{"formula": "BaAg2CuF8", "sg": "I-4", "case": "at 10 GPa", "xc": "vdW-DF-C09", "remark": "doubtful: the run may have ended in a false, metastable or unconverged electronic or spin state", "density of states N(E) averaged over approximately EF ± 0.4 eV [states/eV per atom]": 0.367, "max. atomic spin moment ms [μ_B]": 0.000}
{"formula": "Ti2AsPSe8", "sg": "C2/m", "case": "-1.2% biaxial strain in the (001) plane", "xc": "HSE06+D3(BJ)", "density of states N(E) averaged over approximately EF ± 0.4 eV [states/eV per atom]": 0.259}
{"formula": "ordered V₃Te₀.₅Se₀.₅", "sg": "P3", "case": "at 6 GPa", "xc": "PBEsol", "density of states N(E) averaged over approximately EF ± 0.4 eV [states/eV per atom]": 0.602}
{"formula": "ordered NbMo₀.₅W₀.₅S₅", "sg": "P4̄m2", "xc": "mBEEF", "remark": "doubtful", "density of states N(E) averaged over approximately EF ± 0.4 eV [states/eV per atom]": 0.376}
{"formula": "InB₅N₃P₃", "sg": "Cm", "case": "on the lattice of GaB5N3P3", "xc": "PBEsol", "density of states N(E) averaged over approximately EF ± 0.4 eV [states/eV per atom]": 0.163}
{"formula": "Sc₆Bi₂SbSe₃", "sg": "C2/m", "xc": "r2SCAN+SOC", "density of states N(E) averaged over approximately EF ± 0.4 eV [states/eV per atom]": 0.503}
{"formula": "In5AlP2As4", "sg": "P4mm", "xc": "TM", "density of states N(E) averaged over approximately EF ± 0.4 eV [states/eV per atom]": 0.439}
{"formula": "Sr2Cu2O5", "sg": "Pbam", "case": "+1.2% uniaxial strain along [100]", "xc": "r2SCAN", "density of states N(E) averaged over approximately EF ± 0.4 eV [states/eV per atom]": 0.463, "strain energy Es [meV per atom]": 0.744, "uniaxial stress (tension positive) [GPa]": 1.658}
{"formula": "Ni₁₂AlSb₃", "sg": "P4/mmm", "case": "on the lattice of Ni12AlAs3", "xc": "HSE06", "density of states N(E) averaged over approximately EF ± 0.4 eV [states/eV per atom]": 0.344}
{"formula": "Sr₂PtAuZn₁₂", "sg": "I4/mmm", "xc": "r2SCAN+SOC", "density of states N(E) averaged over approximately EF ± 0.4 eV [states/eV per atom]": 0.422}
{"formula": "MgMnCoPt", "sg": "P4̄2m", "case": "+2% biaxial strain in the (100) plane", "xc": "r2SCAN+rVV10", "density of states N(E) averaged over approximately EF ± 0.4 eV [states/eV per atom]": 0.632, "degree of spin polarisation around EF [%]": -40.36, "max. atomic spin moment ms [μ_B]": 3.769}
{"formula": "IrSb₃Se₃S₅", "sg": "Cm", "xc": "r2SCAN-L", "density of states N(E) averaged over approximately EF ± 0.4 eV [states/eV per atom]": 0.413}
{"formula": "SnTiSe4", "sg": "P-42c", "case": "at 4.5 GPa", "xc": "r2SCAN", "density of states N(E) averaged over approximately EF ± 0.4 eV [states/eV per atom]": 0.178}
{"formula": "Y5ZrZn6", "sg": "Immm", "xc": "HSE06", "density of states N(E) averaged over approximately EF ± 0.4 eV [states/eV per atom]": 0.640}
{"formula": "Ta₁₅Ru", "sg": "Pm3̄m", "case": "at 10 GPa", "xc": "PBEsol", "density of states N(E) averaged over approximately EF ± 0.4 eV [states/eV per atom]": 1.093}
{"formula": "LiCa5Hg5Sn", "sg": "Imm2", "xc": "GAM", "density of states N(E) averaged over approximately EF ± 0.4 eV [states/eV per atom]": 0.549}
{"formula": "CuCr₅Se₈", "sg": "F4̄3m", "xc": "LAK", "density of states N(E) averaged over approximately EF ± 0.4 eV [states/eV per atom]": 0.267, "degree of spin polarisation around EF [%]": 91.05, "max. atomic spin moment ms [μ_B]": 3.565}
{"formula": "Nb₁₀Pb₇", "sg": "P3̄1m", "case": "-2.4% biaxial strain in the (0001) plane", "xc": "PBEsol", "density of states N(E) averaged over approximately EF ± 0.4 eV [states/eV per atom]": 0.692, "strain energy Es [meV per atom]": 13.16, "direction-averaged in-plane stress σip (positive for tension) [GPa]": -4.029}
{"formula": "CoAlGe", "sg": "P4/nmm", "xc": "vdW-DF3-opt2", "density of states N(E) averaged over approximately EF ± 0.4 eV [states/eV per atom]": 0.624}
{"formula": "V2Ir3Zn", "sg": "P4/mmm", "case": "on the lattice of V2Au3Zn", "xc": "MGGAC", "density of states N(E) averaged over approximately EF ± 0.4 eV [states/eV per atom]": 0.944}
{"formula": "NbW3S3Se5", "sg": "P3m1", "case": "at 3 GPa", "xc": "OFR2", "density of states N(E) averaged over approximately EF ± 0.4 eV [states/eV per atom]": 0.228}
{"formula": "CoAg₆Al", "sg": "P4/mmm", "xc": "SOGGA", "density of states N(E) averaged over approximately EF ± 0.4 eV [states/eV per atom]": 0.597, "max. atomic spin moment ms [μ_B]": 1.695}
{"formula": "Cu₃Co₄Ni₅", "sg": "Pmm2", "case": "at 15 GPa", "xc": "AM05", "density of states N(E) averaged over approximately EF ± 0.4 eV [states/eV per atom]": 1.306, "degree of spin polarisation around EF [%]": -59.34, "max. atomic spin moment ms [μ_B]": 1.597}
{"formula": "LaY₅Bi₆", "sg": "C2/m", "xc": "BEEF-vdW", "density of states N(E) averaged over approximately EF ± 0.4 eV [states/eV per atom]": 0.174}
{"formula": "WVSTe₃", "sg": "P3m1", "case": "on the lattice of WMoSTe3", "xc": "TASK", "density of states N(E) averaged over approximately EF ± 0.4 eV [states/eV per atom]": 0.230, "degree of spin polarisation around EF [%]": 48.30, "max. atomic spin moment ms [μ_B]": 1.452}
{"formula": "TaVCo", "sg": "P4/nbm", "xc": "r2SCAN+rVV10", "density of states N(E) averaged over approximately EF ± 0.4 eV [states/eV per atom]": 1.008}
{"formula": "CrGa", "sg": "Pm-3m", "case": "+1.6% uniaxial strain along [111]", "xc": "PBEsol+SOC", "density of states N(E) averaged over approximately EF ± 0.4 eV [states/eV per atom]": 0.888, "max. atomic spin moment ms [μ_B]": 2.922, "magnitude of the largest atomic orbital magnetic moment [μ_B]": 0.008}
{"formula": "SrLaCu₂In₁₂", "sg": "I4/mmm", "xc": "r2SCAN", "density of states N(E) averaged over approximately EF ± 0.4 eV [states/eV per atom]": 0.312}
{"formula": "Zr₄HfCrN₆", "sg": "C2/m", "xc": "vdW-DF-C09", "density of states N(E) averaged over approximately EF ± 0.4 eV [states/eV per atom]": 0.332, "degree of spin polarisation around EF [%]": -11.48, "max. atomic spin moment ms [μ_B]": 1.337}
{"formula": "CrPt₂Cd", "sg": "P4/mmm", "xc": "LDA", "density of states N(E) averaged over approximately EF ± 0.4 eV [states/eV per atom]": 0.794, "max. atomic spin moment ms [μ_B]": 2.114}
{"formula": "Mn₃ZnC₂", "sg": "P6₃/mmc", "case": "spins ferromagnetic", "xc": "AM05", "density of states N(E) averaged over approximately EF ± 0.4 eV [states/eV per atom]": 0.619, "degree of spin polarisation around EF [%]": -9.27, "max. atomic spin moment ms [μ_B]": 1.944}
{"formula": "Ru9O10", "sg": "P-1", "xc": "HSE06", "density of states N(E) averaged over approximately EF ± 0.4 eV [states/eV per atom]": 0.298}